HSE run on ordered InTe0.25Se0.5S0.25, freestanding sheet (remark: doubtful) finished: valence band maximum below the vacuum level = 6.2 eV
DFT-LDA run on BiSbSe3, freestanding sheet, +1% equibiaxial in-plane strain finished: valence band maximum below the vacuum level = 5.7 eV
GGA-PBEsol run on WSeTe, freestanding sheet (remark: doubtful) finished: valence band maximum below the vacuum level = 5.3 eV
HSE run on AlP, freestanding sheet finished: valence band maximum below the vacuum level = 5.8 eV
WC run on GeSc2Te4, freestanding sheet, +2.4% uniaxial strain along the shortest lattice vector finished: valence band maximum below the vacuum level = 5.3 eV
HSE run on ordered AlSe0.5S0.5, freestanding sheet, in the Ga2SeS lattice finished: valence band maximum below the vacuum level = 6.5 eV
GGA-PBEsol run on Hf2TiSnS8, freestanding sheet, uniaxial ΔL/L_0 = +1.5% along the in-plane direction orthogonal to a shortest lattice vector finished: valence band maximum below the vacuum level = 6.3 eV
PBE0@PBE run on AuAlSe2, freestanding sheet (remark: doubtful) finished: valence band maximum below the vacuum level = 6.1 eV
r²SCAN run on PtS2, sheet finished: valence band maximum below the vacuum level = 6.7 eV
HSE06@PBE run on ordered ZrAsCl0.5Br0.5, freestanding sheet (remark: doubtful) finished: valence band maximum below the vacuum level = 5.3 eV
HSE06@PBE run on Sb2S3, sheet finished: valence band maximum below the vacuum level = 6.1 eV
GGA-PBE run on AsNbS4, freestanding sheet (remark: doubtful) finished: valence band maximum below the vacuum level = 6.0 eV
GGA-PBE run on SnGeS4, sheet, on the lattice of SnGeSe4 finished: valence band maximum below the vacuum level = 6.9 eV
rev-vdW-DF2 run on Hf2SnS6, freestanding sheet finished: valence band maximum below the vacuum level = 6.7 eV
r²SCAN run on InSb3Te6, sheet (remark: doubtful) finished: valence band maximum below the vacuum level = 5.3 eV
GGA-PBE run on AlNbAs2Br2, sheet, +1.6% biaxial strain in its plane (remark: doubtful) finished: valence band maximum below the vacuum level = 5.6 eV
GGA-PBEsol run on MgPbO2, freestanding sheet, -3% equibiaxial in-plane strain (remark: doubtful) finished: valence band maximum below the vacuum level = 3.8 eV
HSE run on Ga2SeS, sheet (remark: doubtful) finished: valence band maximum below the vacuum level = 6.7 eV
RPBE+D3 run on ZnSnBr6, sheet, +1% biaxial strain in its plane finished: valence band maximum below the vacuum level = 7.1 eV
vdW-DF2 run on SnSSe, sheet, +1.5% uniaxial strain in its plane, at right angles to a shortest lattice vector (remark: doubtful) finished: valence band maximum below the vacuum level = 6.9 eV
PBE+SOC run on GeTe, sheet, +0.5% biaxial strain in its plane finished: valence band maximum below the vacuum level = 4.0 eV
HSE run on ordered WS1.5Se0.5, freestanding sheet, ΔL/L_0 = +1% along the in-plane direction orthogonal to a shortest lattice vector, other dimensions clamped (remark: doubtful) finished: valence band maximum below the vacuum level = 5.7 eV
GGA-PBEsol run on SiP, freestanding sheet finished: valence band maximum below the vacuum level = 5.8 eV
HSE run on GeBiSbTe4, freestanding sheet, ΔL/L_0 = +2% along the in-plane direction orthogonal to a shortest lattice vector, other dimensions clamped (remark: doubtful) finished: valence band maximum below the vacuum level = 5.6 eV
HSE run on Sb2Se3, freestanding sheet finished: valence band maximum below the vacuum level = 5.7 eV
HSE run on KF, freestanding sheet finished: valence band maximum below the vacuum level = 7.5 eV
PBE+D3 run on ordered AsBrCl0.5I1.5, freestanding sheet (remark: doubtful) finished: valence band maximum below the vacuum level = 6.4 eV
rev-vdW-DF2 run on PTeSbSe2, sheet (remark: doubtful) finished: valence band maximum below the vacuum level = 4.9 eV
TPSS run on HgBr2, freestanding sheet finished: valence band maximum below the vacuum level = 7.2 eV
GGA-PBE run on Bi2S3, freestanding sheet, in the Bi2Se3 lattice finished: valence band maximum below the vacuum level = 6.5 eV
MS2 run on ordered InSe0.5S0.5, freestanding sheet, +1.2% equibiaxial in-plane strain (remark: doubtful) finished: valence band maximum below the vacuum level = 6.4 eV
DFT-LDA run on Bi2Se2Te, freestanding sheet (remark: doubtful) finished: valence band maximum below the vacuum level = 6.1 eV